Simulation summary

When a Si vacancy near the interface of SiO2 on the polar faces of 4H-SiC (model 4) (1.3 Å into the 4H-SiC from interface 2, the C face, (000-1), of 4H-SiC against SiO2, at a site bonded to 4 C) is calculated with DFT-HSE06 (remark: one site in one model; the defect moves or rebonds away from this site), the total spin magnetisation in charge state -2 is 0.00 μB and the smallest C-C interatomic distance across the vacant site (charge state -2) is 1.60 Å. When a Si dangling bond (backed by three N) with P in place of the Si near the interface of Si3N4 on the polar faces of Al0.25Ga0.75N (5.1 Å into the amorphous Si3N4 from interface 2, the N face, (000-1), of Al0.25Ga0.75N against Si3N4) is calculated with DFT-HSE06 (remark: one site in one model), the total spin magnetisation in charge state 0 is 0.00 μB, the d(P–N), shortest bond of the P atom, q = 0 is 1.675 Å and the IAO charge of the P atom, charge state 0 is 0.98 e. When defect complex of Mg_Ga and H near the interface of amorphous SiO2 on amorphous InGaZnO4 (distance from interface 1 into the amorphous InGaZnO4: 2.7 Å) is calculated with DFT-HSE06 (remark: one site in one model), the total spin magnetisation in charge state +2 is 0.00 μB. We ran DFT-HSE06 on Al substituting for Si near the SiO2/Al0.25Ga0.75N interfaces on both polar faces (1.3 Å into amorphous SiO2 from interface 2 (N face, (000-1), of Al0.25Ga0.75N), site bonded to 1 N + 3 O) (remark: one site in one model) and found that its total spin magnetisation in charge state -1 is 0.00 μB, its d(Al–O), shortest bond of the Al atom, q = -1 is 1.686 Å and its IAO charge of the Al atom, charge state -1 is 1.30 e.